Calculated properties

With DFT-LDA, we obtain for AlBN2 (R3m, no. 160) (+1% uniaxial strain along [0001], other dimensions held) a me* of 0.42 m0.